{"compound": "H interstitial in low-density amorphous InGaZnO₄ (5.53 g/cm³)", "system": "168-atom supercell, sample 1", "method": "HISS", "remark": "a learned potential made the glass; not checked against measurements", "(+1/-1) CTL below the CBM (minimum-energy site for each charge, hydridic H only at -1) [eV]": -0.47, "energy separation E_C − E_T for the +1/-1 transition between the lowest-energy sites of the two charge states [eV]": -0.07}